Calculated properties

Pt₂La₂O₅ in P4₂/m, no. 84 by HSE06 → calculated E_g (direct) 3.39 eV
BaPa2O6 in Fm-3m by r2SCAN → ΔE_f -3.69 eV atom⁻¹
wurtz-stannite ZnCu₂SiS₄ by DD-RSH-CAM with spin-orbit coupling → calculated band gap E_g 3.29 eV [observed: band gap 3.04 eV (orthorhombic, wurtzite-derived)]
Zn₂GeTe₄ in I4̄, no. 82 by HSEsol → cell volume per atom 29.1 Å³ per atom
Tl₂HfB₂O₆ in R3̄m, no. 166 by r²SCAN+rVV10 → G 31 GPa, modulus of elasticity in tension 80 GPa
MnCrTeSeI in Pnma by r²SCAN+rVV10 → density 5.62 g/cc, energy of cohesion 3.45 eV atom⁻¹
MgLaCa₂ in P4/mmm, no. 123 by r2SCAN → density 2.80 g/cc, E_hull (compound itself excluded from the hull) 97 meV per atom, energy of cohesion 2.42 eV atom⁻¹, D(E_F) 1.00 per eV per atom
gaspéite (NiCO₃) by B3LYP → calculated E_g (direct) 5.19 eV, density 4.25 g/cc [observed: density 4.388 g/cm³ (gaspeite)]